{"formula": "electron-impact polar dissociation of InO gas to O⁻ + In⁺", "xc": "B2GP-PLYP-D3(BJ)//ωB97X-D3(BJ)", "remark": "not checked against measurements", "0 K thermochemical threshold energy [eV]": 7.64}
{"formula": "the gas-phase dissociative electron attachment e⁻ + TiCl3(OSiMe3) → TiCl2(OSiMe3) + Cl⁻", "xc": "r2SCAN-D4//ωB97X-D3(BJ)", "remark": "not checked against measurements", "0 K thermochemical threshold energy [eV]": 0.72}
{"formula": "gas-phase dissociative ionization e⁻ + MgCp(SMe) → Mg(SMe)⁺ + Cp + 2 e⁻", "xc": "B2GP-PLYP-D3(BJ)//ωB97X-D3(BJ)", "remark": "not checked against measurements", "0 K thermochemical threshold energy [eV]": 10.60}
{"formula": "the gas-phase ion-pair formation e⁻ + SiS2 → SiS⁺ + S⁻ + e⁻", "xc": "CCSD(T)//ωB97X-D3(BJ)", "remark": "not checked against measurements", "0 K thermochemical threshold energy [eV]": 11.68}
{"formula": "gas-phase dissociative electron attachment e⁻ + AlMe3(OH2) → AlMe3⁻ + H2O", "xc": "PBE0-D3(BJ)//ωB97X-D3(BJ)", "remark": "not checked against measurements", "0 K thermochemical threshold energy [eV]": 0.64}
{"formula": "the gas-phase dissociative electron attachment e⁻ + V(OH) → V + OH⁻", "xc": "CCSD(T)//ωB97X-D3(BJ)", "remark": "not checked against measurements; a ground state's spin is unsure", "0 K thermochemical threshold energy [eV]": 2.58}
{"formula": "gas-phase dissociative electron attachment e⁻ + TiCpF2 → TiF2⁻ + Cp", "xc": "B2GP-PLYP-D3(BJ)//ωB97X-D3(BJ)", "remark": "not checked against measurements", "0 K thermochemical threshold energy [eV]": 3.22}
{"formula": "the gas-phase dissociative ionization e⁻ + PFBr → PBr⁺ + F + 2 e⁻", "xc": "r2SCAN-D4//ωB97X-D3(BJ)", "remark": "not checked against measurements", "0 K thermochemical threshold energy [eV]": 13.87}